Simulation summary

| crystal | case | theory | remark | result |
|---|---|---|---|---|
| adsorbate-free W(110) surface | ordered monolayer of the alkyne C12H5F17 (R-C≡CH → RCC* + ½ H2, R = 1H,1H,2H,2H-perfluorodecyl), coverage 2.36 molecules nm⁻², 1 per surface cell | BEEF-vdW on rev-vdW-DF2 geometries | not checked against measurements | reaction energy per molecule relative to the uncoated surface and gas-phase molecules (negative = favorable) -4.18 eV; substrate work function before coating 5.07 eV |
| hydroxylated α-Al2O3(0001) surface with 15.3 bridging OH groups per nm² | ordered monolayer of the aminosilane C14H16F17NSi (O-H* + R-SiMe2(NMe2) → O-SiMe2R* + HNMe2, R = 1H,1H,2H,2H-perfluorodecyl), coverage 2.56 molecules nm⁻², 2 per surface cell | optB88-vdW on rev-vdW-DF2 geometries | not checked against measurements | reaction energy per molecule relative to the uncoated surface and gas-phase molecules (negative = favorable) -1.49 eV |
| bare Mo(110) | ordered monolayer of the phosphonic acid C6H7O3P (R-PO(OH)2 → RPO3* + H2, R = phenyl), 4.09 molecules per nm², 2 per cell | BEEF-vdW on rev-vdW-DF2 geometries | not checked against measurements | reaction energy per molecule relative to the uncoated surface and gas-phase molecules (negative = favorable) -3.17 eV; substrate work function before coating 4.80 eV |
| adsorbate-free Ru(0001) surface | ordered monolayer of the phosphonic acid C6H7O3P (R-PO(OH)2 → RPO3* + H2, R = phenyl), coverage 3.97 molecules nm⁻², 2 per surface cell | r2SCAN+rVV10 on rev-vdW-DF2 geometries | not checked against measurements | reaction energy per molecule relative to the uncoated surface and gas-phase molecules (negative = favorable) -2.56 eV; substrate work function before coating 5.17 eV |
| bare Cu(111) | ordered monolayer of the phosphonic acid C4H11O3P (R-PO(OH)2 → RPO3* + H2, R = butyl), 5.21 molecules per nm², 2 per cell | optB88-vdW on rev-vdW-DF2 geometries | not checked against measurements; includes a rearrangement of the surface; without spin, though the layer may be magnetic | reaction energy per molecule relative to the uncoated surface and gas-phase molecules (negative = favorable) -0.87 eV |
| clean (-111) surface of monoclinic HfO2 | ordered monolayer of the phosphonic acid C6H6F9O3P (R-PO(OH)2 → RPO3H* + H*, R = 1H,1H,2H,2H-perfluorohexyl, H* on a surface anion), coverage 3.44 molecules nm⁻², 3 per surface cell | optB88-vdW on rev-vdW-DF2 geometries | not checked against measurements | reaction energy per molecule relative to the uncoated surface and gas-phase molecules (negative = favorable) -3.99 eV |
| bare Cu2O(111) | ordered monolayer of the sulfonic acid C10H5F17O3S (R-SO3H → RSO3* + H*, R = 1H,1H,2H,2H-perfluorodecyl, H* on a surface anion), 1.61 molecules per nm², 1 per cell | BEEF-vdW on rev-vdW-DF2 geometries | not checked against measurements; a non-stoichiometric surface may be more stable; includes a rearrangement of the surface | reaction energy per molecule relative to the uncoated surface and gas-phase molecules (negative = favorable) -2.58 eV |
| clean anatase TiO2(101) surface | ordered monolayer of the phosphonic acid C12H27O3P (R-PO(OH)2 → RPO3H* + H*, R = dodecyl, H* on a surface anion), coverage 3.45 molecules nm⁻², 2 per surface cell | rev-vdW-DF2 | not checked against measurements | reaction energy per molecule relative to the uncoated surface and gas-phase molecules (negative = favorable) -3.04 eV; monolayer formation energy per unit area from the uncoated surface and the gas (negative if favourable) -10.5 eV/nm² |